According to r²SCAN, an O atom (bonded to 2 In and 1 Zn; 3.66 Å from the defect) at an O vacancy holding one H (charge -1; as H on metal; the missing O was bonded to 2 In and 1 Ga; nearest metals Zn at 1.5 Å, In at 1.9 Å, Zn at 2.1 Å, Zn at 2.6 Å and Ga at 3.0 Å) in amorphous InGaZnO4 (cooled at 270 K/ps) (remark: not checked against measurements; a learned potential made the glass; metals trap two of the electrons, and in HSE06 such forms are almost never as stable as charge +1; includes a lasting rearrangement of the glass; without the cell's charged background, about 0.2 eV higher per unit of positive charge; with the core hole its sign may differ) has an initial-state O 1s core-level shift (CLS) from the mean O binding energy in the defect-free film of -0.04 eV and an initial-state oxygen 1s core-electron binding energy minus that of the same atom without the defect of -0.02 eV.